Task: estimate the DFT-r2SCAN result for Hf substituting for Fe in L12 Fe3Pt (Pm-3m) (1 in 24).
Answer: average nearest-neighbor distance at the 12-coordinate dopant site 2.774 Å and volume change per atom 2.009 %

Q: What does DFT-r2SCAN give for In5LiPr (P4/mmm, #123)?
A: The magnetic moment is 0.37 μ_B/atom.

Q: What does vdW-DF3-opt2 give for Ba8CuPd3 (R-3m, #166)?
A: The D(E) averaged from about 0.4 eV below to about 0.4 eV above E_F is 0.782 states/eV per atom.

Task: estimate the DFT-PBEsol result for a neutral zirconium-on-cobalt antisite (Zr_{Co}) in Co2Hf2In5Zr2 (P2/m, #10) (33-atom cell, from the pure elements).
Answer: defect formation energy 3.29 eV

Task: estimate the DFT-HSE06 result for a (001) film of Y3Ag8 (about 11 Å thick ({210} on the underlying cubic axes), with Li for the outermost Ag).
Answer: work function 3.12 eV

Task: estimate the LAK result for AsAuSn (C2, #5) (remark: doubtful: the gap is so narrow that the bands may be inverted).
Answer: directional harmonic mean hole mass ⟨1/m_h*⟩⁻¹ 0.229 m_0

Q: What does DFT-PBEsol give for the (001) surface of Au8InSn2 (C2/m) (12.9 Å film)?
A: The mean nearest-neighbour distance is 2.780 Å, the film thickness (nucleus to nucleus) is 11.58 Å and the min. internuclear distance is 2.701 Å.

Task: estimate the DFT-r2SCAN result for the (0 1 0) facet of AsAuTe (Cm, #8) (4.0 Å film).
Answer: D(E) averaged from about 0.2 eV below to about 0.2 eV above E_F 0.433 states/eV per atom

Task: estimate the DFT-PBEsol result for Cu2MgSc (P4/mmm, #123).
Answer: D(E) averaged from about 0.4 eV below to about 0.4 eV above E_F 0.538 states/eV per atom

Q: What does DFT-HSE06 give for strontium-site lanthanum (La_{Sr}) in GeS5Sr4 (I4, #79) (1 in 16) (remark: doubtful: the cells may differ in a second way, such as a distortion that only some of them made, so their differences needn't come from the stated change)?
A: The theoretical maximum bandgap in the neighbourhood of the Fermi energy is 2.788 eV and the theoretical occupied-unoccupied gap is 0.000 eV.

Q: What does DFT-HSE06 give for Cu2GaZr (P63/mmc, #194)?
A: The theoretical energy gap is 0.00 eV.

Q: What does vdW-DF-cx give for a neutral ruthenium monovacancy (V_{Ru}) (site 3 of 4) in Al6IrNiRu4 (P4mm, #99) (48-atom cell, from the pure elements) (remark: doubtful: it includes the strain energy of another functional's geometry)?
A: The defect formation energy is 1.47 eV.